## (100) LaVNiP2 surface (I-4m2, No. 119), 3.8-Å-thick slab
HSE06 hybrid DFT results
ionisation energy: 4.1 eV

## (100) Ba2MnB2O6 surface (C2/m, No. 12), 12.5-Å-thick slab
GGA-PBEsol results
remark: not the ground state
ionisation energy: 2.1 eV

## (110) ordered Cd0.5Zn0.5S0.5Se0.5 surface (Pmn2_1, No. 31), 14.0-Å-thick slab
HISS results
ionisation energy: 6.8 eV

## Lu2TiO5 (Cmcm), (001) surface, 5.1 Å film
SCAN+rVV10 results
ionisation energy: 4.5 eV